r2SCAN+rVV10 run on Al/V co-doped tetragonal ZrO2 (P42/nmc) with 3.12% Al and 3.12% V on the cation sites, 0 GPa, Zr30AlVO64 quasirandom supercell, single configuration (remark: not checked against measurements) finished: bulk modulus (Voigt–Reuss–Hill average) = 185 GPa, arithmetic mean of the Voigt and Reuss shear moduli = 52 GPa
DFT-HSE06 run on Ba-substituted polar orthorhombic Hf0.75Zr0.25O2 with Ba on 6.25% of cation sites and 3.12% of the O sites vacant to compensate it, 0 GPa, Hf23Zr7Ba2O62 quasirandom supercell, single configuration (remark: not checked against measurements) finished: bulk modulus (Voigt–Reuss–Hill average) = 182 GPa, arithmetic mean of the Voigt and Reuss shear moduli = 97 GPa
r2SCAN+rVV10 run on tetragonal (P42/nmc) Hf0.25Zr0.75O2 with La on 12.5% of the cation sites and compensating vacancies on 3.12% of the O sites, stress-free, one quasi-random Zr21Hf7La4O62 cell (remark: not checked against measurements; the tetragonal cell is distorted, and is tetragonal only on average) finished: bulk modulus (Voigt–Reuss–Hill average) = 203 GPa, arithmetic mean of the Voigt and Reuss shear moduli = 65 GPa
DFT-PBEsol run on Gd-substituted polar orthorhombic Hf0.75Zr0.25O2 with Gd on 12.5% of cation sites and 3.12% of the O sites vacant to compensate it, 0 GPa, Hf21Zr7Gd4O62 quasirandom supercell, single configuration (remark: not checked against measurements) finished: bulk modulus (Voigt–Reuss–Hill average) = 201 GPa, arithmetic mean of the Voigt and Reuss shear moduli = 86 GPa
r2SCAN+rVV10 run on Mg/W co-doped tetragonal Hf0.5Zr0.5O2 (P42/nmc) with 6.25% Mg and 6.25% W on the cation sites, 0 GPa, Hf14Zr14Mg2W2O64 quasirandom supercell, single configuration (remark: not checked against measurements; the tetragonal cell is distorted, and is tetragonal only on average) finished: bulk modulus (Voigt–Reuss–Hill average) = 174 GPa, arithmetic mean of the Voigt and Reuss shear moduli = 51 GPa